Computed values

LDA on r2SCAN+rVV10 geometries run on FE Hf₀.₅Zr₀.₅O₂(111) (Pca2_1) between (111)-oriented rhodium plates with no voltage across them, 6 cation planes thick, ordered alloy, fcc Rh strained to fit the film, abrupt single-domain model, polarization counted from cubic fluorite, with 1 O removed for each outermost cation at its top interface, polarized away from the top interface (remark: not checked against measurements) finished: electron barrier shift ΔΦe at the upper interface (nonstoichiometric minus stoichiometric) = -0.37 eV
LDA on r2SCAN+rVV10 geometries run on a shorted capacitor of polar (Pca21) Hf0.5Zr0.5O2 (001) between Ti-ended TiN(111) electrodes, 8 cation planes thick, ordered alloy, rock-salt TiN strained to fit the film, abrupt single-domain model, polarization counted from cubic fluorite, with Ta in place of all the outermost cations and 1/2 O added for each outermost cation at its top interface, polarized toward the top interface (remark: not checked against measurements; the reference film became distorted at an interface) finished: electron barrier shift ΔΦe at the upper interface (nonstoichiometric minus stoichiometric) = 0.66 eV